Computed values

Task: estimate the r²SCAN shifted to the HSE06 gap result for ThP₂N₄ in C2.
Answer: onset of direct absorption at 1 per μm 3.21 eV, calculated onset above band gap 0.20 eV, onset of direct absorption at 10 per μm 4.05 eV, direct absorption at 589 nm 0.00 per μm and efficiency of an ideal solar cell 0.5 μm thick by direct absorption 2.5 %

Task: estimate the r²SCAN+rVV10 shifted to the HSE06 gap result for Cs₅NbO₄F₂ in Amm2.
Answer: onset of direct absorption at 1 per μm 5.81 eV, calculated onset above band gap 0.61 eV, onset of direct absorption at 10 per μm 6.72 eV, direct absorption at 589 nm 0.00 per μm and efficiency of an ideal solar cell 0.5 μm thick by direct absorption 0.0 %

Q: What does r²SCAN+rVV10 shifted to the HSE06 gap give for RbKBr2 in R-3m?
A: The onset of direct absorption at 1 per μm is 5.60 eV, the calculated onset above band gap is 0.01 eV, the onset of direct absorption at 10 per μm is 6.36 eV, the direct absorption at 589 nm is 0.00 per μm and the efficiency of an ideal solar cell 0.5 μm thick by direct absorption is 0.0 %.

Task: estimate the r²SCAN+U shifted to the HSE06 gap result for AgFeF5 in C2/c.
Answer: onset of direct absorption at 1 per μm 3.19 eV, calculated onset above band gap 0.24 eV, onset of direct absorption at 10 per μm 3.57 eV, direct absorption at 589 nm 0.00 per μm and efficiency of an ideal solar cell 0.5 μm thick by direct absorption 2.6 %

Q: What does r²SCAN shifted to the HSE06 gap give for CaZnCl₄ in I4₁/a?
A: The onset of direct absorption at 1 per μm is 5.99 eV, the calculated onset above band gap is 0.03 eV, the onset of direct absorption at 10 per μm is 6.38 eV, the direct absorption at 589 nm is 0.00 per μm and the efficiency of an ideal solar cell 0.5 μm thick by direct absorption is 0.0 %.

Q: What does r²SCAN+rVV10 shifted to the HSE06 gap give for SnON in C2/m?
A: The onset of direct absorption at 1 per μm is 3.37 eV, the calculated onset above band gap is 0.39 eV, the onset of direct absorption at 10 per μm is 3.40 eV, the direct absorption at 589 nm is 0.00 per μm and the efficiency of an ideal solar cell 0.5 μm thick by direct absorption is 1.6 %.

Task: estimate the r²SCAN shifted to the HSE06 gap result for NaLiLa2S4 in Imma.
Answer: onset of direct absorption at 1 per μm 3.54 eV, calculated onset above band gap 0.38 eV, onset of direct absorption at 10 per μm 3.65 eV, direct absorption at 589 nm 0.00 per μm and efficiency of an ideal solar cell 0.5 μm thick by direct absorption 1.4 %

Task: estimate the r²SCAN shifted to the HSE06 gap result for 6H-RbMgH₃.
Answer: onset of direct absorption at 1 per μm 4.90 eV, calculated onset above band gap 1.26 eV, onset of direct absorption at 10 per μm 5.69 eV, direct absorption at 589 nm 0.00 per μm and efficiency of an ideal solar cell 0.5 μm thick by direct absorption 0.0 %